compound & method & result & lab value \\
\hline
cubic RbI(100) covered by orthorhombic CuSbS2(001) & r2SCAN+rVV10 & interfacial work of separation 0.252 J m-2; minimum distance across the interface d_min 3.69 Å; interface dipole (ID) 0.321 eV & - \\
monoclinic TaSb2(20-1) covered by orthorhombic Cu3Sn(100), coincidence cell 2 & r2SCAN+rVV10 & interfacial work of separation 1.51 J m-2; minimum distance across the interface d_min 2.56 Å; work function difference (Cu3Sn minus TaSb2) -0.158 eV & - \\
cubic La2Hf2O7(110) covered by L21 Co2FeAl(110) & r2SCAN+rVV10 & minimum distance across the interface d_min 1.91 Å; interface dipole (ID) 1.53 eV & - \\
Ag(111) coating on corundum-type In2O3(01−12) & r2SCAN+rVV10 with HSE06 band edges & electron barrier height 0.0939 eV & Ag on In2O3: Schottky barrier for electrons 0.22 eV (single crystal, melt-grown, cleaved in ultrahigh vacuum) \\